Within MACE-MPA-0 (machine-learned potential), the (11-20) surface of rhombohedral Au2SbSn (R3m) (t_film = 8.3 Å) is found to have a surface energy σ of 0.32 J m⁻².
Within DFT (PBEsol), monoclinic Sc3SeSi (P2_1/m) is found to have an average DOS within approximately ±0.2 eV of the Fermi level of 1.007 states/eV per atom, a shear modulus (VRH average) of 40.96 GPa, an isotropic Young's modulus in the Voigt–Reuss–Hill (VRH) scheme of 104.3 GPa, a Poisson's ratio (Hill) of 0.274, a longitudinal wave velocity of the polycrystalline aggregate of 5.881 km/s and a transverse wave speed cT in a polycrystalline solid of 3.284 km/s.
Hf substituting for Sc (site 3 of 4) in Sc5Ga3 (C2/m) (1 in 20) was studied in DFT (PBEsol), where its average DOS within approximately ±0.4 eV of the Fermi level equals 0.959 states/eV per atom.
Within DFT (r2SCAN), Gd replacing In (Gd_In) in blue gold (AuIn2) (1 in every 16 substituted) is found to have a near-EF spin polarization of 1.78 %, a total spin moment per cell of 7.52 μ_B and a largest local spin magnetic moment μ_spin of 7.168 μ_B.
Neutral antisite S on the Au sublattice (S_Au) in monoclinic AuNaO8S2 (P2_1/c) (periodic cell with 48 atoms) was studied in DFT (PBEsol), where its total spin moment per cell equals 1 μ_B and its largest local spin magnetic moment μ_spin equals 0.253 μ_B.
monoclinic CGeHf6Si2Ta2 (C2) was studied in MS-PBEl, where its average volume per atom equals 16.9 Å^3/atom.
Within hybrid DFT (HSE06), monoclinic Ca3LaPt8 (Cm) is found to have an average DOS within approximately ±0.4 eV of the Fermi level of 0.505 states/eV per atom.
Re replacing Fe (Re_Fe) in cubic Be4FeSi (F-43m) (1 in every 8 substituted) was studied in hybrid DFT (HSE06), where its calculated largest energy gap near the Fermi level equals 1.094 eV and its calculated ε(lowest unoccupied) − ε(highest occupied) equals 0.000 eV.
Within HSE03, the (110) surface of tetragonal IrTaTi2 (P4/mmm) (t_film = 8.7 Å) is found to have an average DOS within approximately ±0.2 eV of the Fermi level of 0.664 states/eV per atom.
In replacing Cd (In_Cd) (next to 3 S and 1 Se) in rhombohedral Cd6S4SeTe (R3) (1 in every 12 substituted) was studied in DFT (r2SCAN), where its lattice parameter a equals 7.441 angstrom, its c-axis length equals 20.87 angstrom, its ⟨d⟩ from the doped site to its 4 NNs equals 2.717 angstrom and its atomic volume change ΔΩ/Ω0 equals 1.403 %.
The (100) surface of LaNiRuGe2 (I-4m2) (8.1 Å film) was studied in DFT (r2SCAN) (remark: doubtful: the cells may differ in a second way, such as a distortion that only some of them made, so their differences needn't come from the stated change), where its average DOS within approximately ±0.2 eV of the Fermi level equals 0.514 states/eV per atom.
tetragonal Ag4AuZn4 (I4/mmm) was studied in DFT (PBEsol), where its lattice parameter a equals 8.701 angstrom, its c-axis length equals 3.662 angstrom, its mass per unit volume equals 10.66 g/cm³, its mean nearest-neighbor separation equals 2.722 angstrom and its shortest interatomic contact equals 2.717 angstrom.